Computed values

| Compound | Symmetry | System | Method | Remark | Result |
|---|---|---|---|---|---|
| alpha-cristobalite SiO₂ (101) surface carrying 4.9 × 10¹⁴ single silanols/cm² | - | band of the Si-O stretch of O bonded to Hf and Si (mixed with the Hf-O stretch of O bonded to Hf and Si; one mode per cell) at the reacting site before the step O-Hf(OMe)3* → O-HfH(OMe)2* + H2C=O (earlier: Hf(OMe)4 monomer binds at O-H and loses OMe as MeOH), cell covering 1.6 square nanometres | rev-vdW-DF2 | - | average length of the stretching bonds 1.616 Å |
| free-standing fluorite (Fm-3m) CeO₂(111) slab with 5 cation layers | - | each surface carrying 3 added NH₃ per 51 Å² | r2SCAN+rVV10 | the same calculation in HSE06 missed its lab check; some molecules are loosely bound and turn easily; sensitive to the arrangement of H; the k-mesh can miss a band edge | average bulk-referenced IP of the two surfaces 5.22 eV |
| a-InGaZnO (In:Ga:Zn = 5:1:3) | - | O atom (neighbours Zn at 1.91 Å (which has 4 O), In at 2.08 Å (5 O), Zn at 2.21 Å (4 O), In at 2.25 Å (6 O); 2.56 Å from the defect) at an O vacancy holding one H (charge -1; as H on metal; the missing O was bonded to 3 In and 1 Zn; nearest metals In at 1.6 Å, In at 2.0 Å, Zn at 2.1 Å, In at 2.7 Å and In at 3.4 Å) | HSE06 ΔSCF on r2SCAN geometries | not checked against measurements; a learned potential made the glass; it may ionize in a larger cell; metals trap two of the electrons, and in HSE06 such forms are almost never as stable as charge +1; without the cell's charged background, about 0.2 eV higher per unit of positive charge | O 1s binding energy relative to the average for oxygen in the defect-free film -0.27 eV |
| zincblende silicon carbide | - | native C interstitial, M_tot = 0 μ_B at q = +2, M_tot = 1 μ_B at q = +1 | HISS | this method missed its lab check | double donor level (+/2+) above E_v 1.23 eV; double donor level (+/2+) below E_c 1.52 eV |
| Al₇BN₈ | #8 | substitutional Nb impurity at the Al site, ordered alloy, Wyckoff position 4b, coordinated by 4 N at an average distance of 1.90 Å | r2SCAN with HSE06 band edges | the carriers may be the host's own; a charge may not be stable | q_min (lowest stable charge state) -2 e |
| CH₃CH₂CH₃(ads) on NiAl(100) with Al termination | - | - | rev-vdW-DF2 | - | internal C-C bond length of the adsorbate 1.52 Å |
| silicon carbodiimide nitride | #41 | substitutional Pb impurity at the C site | HSE06 | this charge state isn't settled | Pb–N nearest-neighbour bond length for charge +2 2.21 Å; magnitude of the Pb displacement from its lattice site for defect charge +2 2.09 Å |
| individual Pb atom on the (111) surface of Ag | - | - | RPBE | the same calculation in r2SCAN+rVV10 missed its lab check on barriers | adatom migration barrier for hopping in the most favorable direction 0.034 eV |
| Ge(001)-(2×1)-H surface | - | reaction GeH3SiH3(g) + H* → GeH3* + SiH4(g) (exchange with a surface group; the molecule's Ge atom gives one of its own H atoms to the leaving group, and takes the surface's) at a surface Ge atom, cell cross-section 2.56 nm² parallel to the surface | r2SCAN+rVV10 | - | ZPE(adsorbed state before reaction) − ZPE(separated reactants) 0.03 eV; ZPE(separated products) − ZPE(separated reactants) -0.01 eV |
| Ru(0001) slab with H adatoms in threefold fcc sites at full monolayer coverage | - | surface Ru atom (bonded to 2 H and 9 Ru; level with the adsorbate-free surface's top heavy atom) beside intact adsorbed CF2, coverage = 0.99/nm2 | PBEsol ΔSCF on r2SCAN+rVV10 geometries | its lab check passed, but had no case like this; at best metastable, as a reacted form is lower; a bond of the surface opens | Ru 3d5/2 binding energy (referenced to the Fermi level, calibrated to one measured line) 279.75 eV; Ru 3d5/2 relative binding energy (substrate line set to zero) -0.25 eV |
| rhombohedral bismuth selenide | #166 | substitutional Cr impurity at the Bi site | DD-RSH-CAM | spin-orbit coupling matters here, and is left out; less sure for a partly filled d or f shell; this method missed its lab check | acceptor ionization energy (-/0) 0.49 eV; acceptor level (-/0) below E_c 0.26 eV |
| clean monoclinic HfO₂(001) slab | - | surface Hf atom (bonded to 4 O, and to O of the adsorbate; 0.8 Å below the adsorbate-free surface's top heavy atom) beside reacted iPrOH (split into C3H7O (on Hf) and H (on O)), coverage = 0.95/nm2 | PBEsol ΔSCF on r2SCAN+rVV10 geometries | its lab check passed, but had no case like this; the surface is metastable, as it has a lower form; its calibration, in a metal, may not carry over; other products may be lower; less sure for a transition metal in a compound | Hf 4f7/2 binding energy (referenced to the vacuum level of the adsorbate-free surface, calibrated to one measured line) 21.45 eV |
| initially bare α-MoO3(010), after replacing 0.8 O per nm² by S | - | 1.29 nm² cell | RPBE//r2SCAN+rVV10 | the slab may be too thin | modification-induced vacuum level shift, measured against the potential deep inside the slab -0.18 eV |
| sinoite (disilicon dinitride oxide) | - | Sb interstitial defect, in the lowest-energy configuration along its migration path | HSE06 | a rival form or path lies close; not checked against measurements | V_rel (q = -1, E_F = VBM) 18.7 Å^3; Ω_rel for q = -1 with E_F at the conduction-band minimum 9.5 Å^3 |
| clean Cu(100) | - | N atom (bonded to O, and to 4 Cu of the surface) of intact adsorbed NO, coverage = 0.99/nm2 | r2SCAN on r2SCAN+rVV10 geometries | - | ground-state QTAIM charge of N -0.26 e; final-state partial charge on N from Bader analysis, including the charge of the core hole -0.58 e; Bader electron gain ΔN of the adsorbate in response to core ionization (overestimates the transferred charge) 1.14 |
| Pd atom occupying an Ta site in amorphous Ta₅₀N₃₂O₁₈ | - | mean across local environments, one per site | PBEsol on r2SCAN geometries | not checked against measurements; a learned potential made the glass | substitutional formation energy referenced to bulk Pd and bulk Ta 0.98 eV |
| galena (PbS) | Fm-3m | B on S's site | r2SCAN+rVV10 with HSE06 band edges | a further charge may be stable; this method missed its lab check | highest stable charge state 3 e; q_min (lowest stable charge state) -3 e |
| gaseous SH(OiPr) | - | name: hydrido(isopropoxo)sulfur | binary-encounter-Bethe (BEB) theory on G0W0 levels//ωB97X-D3(BJ) | this method missed its lab check | peak value of the total electron ionisation cross-section Q_ion 14.4 Å² |
| gas-phase dissociative ionization e⁻ + MoO2(NMe2) → MoO2 + NMe2⁺ (rearranged) + 2 e⁻ | - | - | r2SCAN-D4//ωB97X-D3(BJ) | not checked against measurements | thermochemical threshold at 0 K 9.77 eV |
| hydrogen interstitial defect in a-Sn-Zn-O, Sn/Zn = 1/1 | - | structure 1, 155 atoms per cell | HSE06 (relaxed in HSE06) + transition-state theory with r2SCAN prefactors | a learned potential made the glass; the activation energy is too high, to judge by measurements on In-Ga-Zn oxides | activation energy of the defect's diffusivity at charge +1, 100 to 400 °C 1.41 eV; log10 of the pre-exponential factor of the diffusion coefficient in cm²/s, q = +1, from 100 to 400 °C -0.7 |
| in-plane C_S–C_S neighbour pair in unsupported monolayer 2H-WS₂ | - | - | HSE06 | not checked against measurements | formation energy when neutral (from graphite and α-S) 7.87 eV |
| MoO₂F + SiCl₃F abstraction channel of the gas-phase MoO₂F₂ + SiCl₃ reaction | - | - | ωB97X-D3(BJ) | - | Hirshfeld atomic charge of molybdenum in product 1 0.95 e; new Si–F bond length in the second product 1.58 Å; Mayer bond order of the new Si-F bond in the second product 1.18; Hirshfeld charge on Si in the second product 0.42 e |
| (Zn + Sb)-doped rutile TiO₂ (12-f.u. cell, Ti sites substituted with 2 Zn and 4 Sb) | - | lowest arrangement found, stress-free, space group Cmmm | HSE06 on r2SCAN+rVV10 geometries | not checked against measurements | theoretical VBM–CBM gap 3.3 eV |
| reaction Ti(CH3)2Cp2* → Ti(CH2)(CH3)Cp2* + H* on Si-terminated C54-TiSi2(111) precovered with 8.8 Cl per nm² | - | 1.82 nm² of surface per periodic cell | rev-vdW-DF2 | this method missed its lab check on clean surfaces' barriers; the surface itself rearranges; the layer rearranges into a lower form than its reference; the barrier may be far too high, as the path may not begin at the reactant's lowest pose; counts from the reactant's rearranged layer; the top may be too high, as its layer is in a higher form than the reactant's; may include a further rebuilding of the surface; only an estimate, as no saddle converged | activation barrier relative to the adsorbed reactant 3.02 eV |
| gas-phase ligand exchange between AlH₂F and SiH₄ to form AlH₃ and SiH₃F | - | - | ωB97X-D3(BJ) | - | d(Al-F) for the reacting bond of reactant 1 1.66 Å; Mayer bond order of the reacting Al-F bond in the first reactant 1.08; Hirshfeld charge of Al in the first reactant 0.61 e; reacting Si-H bond distance in reactant 2 1.48 Å; BO_Mayer(Si–H) of the reacting bond in reactant 2 0.96; Si Hirshfeld charge (reactant 2) 0.29 e |
| aqueous cleavage of the Si-Si bond of SiH(OSiH3)2-SiH3 (a cluster model of silicon's native oxide) by HF with H3O⁺ | - | with 3 extra water molecules treated explicitly, 1 mol L⁻¹ preassembled etchant, via an associative pathway | ωB97M-V/SMD//B3LYP-D4 | this method missed its lab check; the change with temperature is unreliable | Δ‡G at 80 °C (greatest increase from the reactants or any preceding local minimum) 126.7 kJ mol⁻¹; common logarithm of the transition-state theory (TST) rate per bond per second with 1 molar pre-associated etchant at 80 °C -5.9 |
| AlClF* → AlCl* + F* on D0₂₃-ZrAl₃(110), Al-terminated | - | - | harmonic transition-state theory on r2SCAN+rVV10//rev-vdW-DF2 | the same calculation in rev-vdW-DF2 missed its lab check on barriers | log10(k_f/s⁻¹) at 200 °C 6.8; log10(k_f/s⁻¹) at 300 °C 7.9; log10(k_f/s⁻¹) at 400 °C 8.7; log10(k_rev/s⁻¹) at 300 °C, per site at unit coverages 9.6 |
| single Mg atom on free-standing ML 1H-WSe₂ with a pair of nearest-neighbour vacant Se columns | - | - | rev-vdW-DF2 on r2SCAN+rVV10 geometries | not checked against measurements; leaving the opening costs more | activation energy for penetration of the sheet from its lowest-energy site 1.74 eV |
| a-InGaZnO (In:Ga:Zn = 1:4:1) | - | In atom (with a share of the trapped electrons; neighbours O at 2.08, 2.17 and 2.19 Å; nearest metal Ga at 2.67 Å; 1.57 Å from the defect) at an O vacancy (charge 0; the missing O was bonded to 1 In, 1 Ga and 1 Zn; nearest metals Ga at 1.5 Å, In at 1.6 Å, Zn at 2.2 Å, Ga at 3.3 Å and Ga at 3.6 Å) | r2SCAN | a learned potential made the glass | excess s-electron population in the atomic sphere over that of the same atom in the absence of the defect 0.16 |
| rutile titanium dioxide | #136 | substitutional Hg impurity at the Ti site, μ_tot(q = 0) = 0 μB, μ_tot(q = -1) = 1 μB, q = -1 in a metastable atomic configuration | HSE06 | one charge is never the lowest (negative U); depends on the cell's size; such values missed their lab check | ħω_eff, charge state q = 0, along the 0/-1 configuration coordinate 44 meV; reorganization energy in charge state -1, from the optimized geometry of charge state 0 0.53 eV; dimensionless Huang–Rhys coupling constant S for the defect relaxing in charge state -1 from its charge 0 geometry 9.7; ħω_eff, charge state q = -1, along the 0/-1 configuration coordinate 40 meV |
| alpha-beryllium oxide | - | As interstitial defect, charge state +3, free-carrier scattering neglected, defect concentration 1 × 10²⁰ cm⁻³, T = 300 K, RTA | HSE06 (partly with r2SCAN force constants) + T-matrix and Boltzmann transport | the same calculation in r2SCAN missed its lab check on dopants that give free carriers; the defect's scattering is probably a little low | phonon frequency f_50 at 50% of the accumulated κ_ph 8.2 THz; MFP at the 50% point of the phonon thermal conductivity accumulation function 26 nm |
| cubic boron phosphide | - | substitutional La impurity at the B site, defect charge +1, spin moment 1 μ_B, off-site La configuration, n_def = 1×10²⁰ cm⁻³, scattering by free carriers excluded | r2SCAN + T-matrix and Boltzmann transport | this method missed its lab check on dopants that give free carriers; leaves out scattering by the defect's spin or reorientation; rough, as its electronic state depends on the k-points; rough, as an atom is too loosely held to be harmonic | κ_lat(200 K) 119 W/(m K); κ_lat(400 K) 81.4 W/(m K); κ_lat(600 K) 65.6 W/(m K) |